DFT results

Formula; Space group; Theory; Result
Ni4GaGe3; Pmc21; r²SCAN; resistivity times mean free path along worst axis 30.5 ×10⁻¹⁶ Ω m²
LaZrIn2; P4/mmm; r²SCAN; computed band gap 0.00 eV
K2ZnBr4; P21; r²SCAN+rVV10; "electron density of states mass 0.40 m_e; effective density of conduction states at 300 K 6.2e+18 per cm³; distance to the next conduction band 1.05 eV; hole mass 1.5 m_e; hole density of states mass 2.9 m_e; effective density of valence states at 300 K 1.2e+20 per cm³"
GdNiP; P63/mmc; r²SCAN; "nearest neighbours (Ni–P) 2.24 Å; nearest neighbours (Gd–Ni) 2.98 Å; nearest neighbours (Gd–P) 2.98 Å"
Gd2Ni7; R-3m; r²SCAN; "plasma frequency 2.77 eV; rms Fermi velocity 2.29 ×10⁵ m/s; resistivity times mean free path 17.0 ×10⁻¹⁶ Ω m²; lowest plasma frequency 2.26 eV; highest plasma frequency 2.99 eV; resistivity times mean free path along best axis 15.1 ×10⁻¹⁶ Ω m²"
TiMoB; Cmcm; r²SCAN; "unscreened plasma energy of free electrons 5.08 eV; least unscreened plasma energy over polarisations 3.14 eV; lowest plasmon 10.12 eV; sunlight absorbed by an opaque piece 41 %; daylight through a 10 nm film 17 %; width of hyperbolic range 0.00 eV"
Zr3SnO; Cmcm; r²SCAN; mean interband ε2 from 800 to 2500 nm 34
Cs3TlTe4; Immm; HSE06; computed band gap 0.63 eV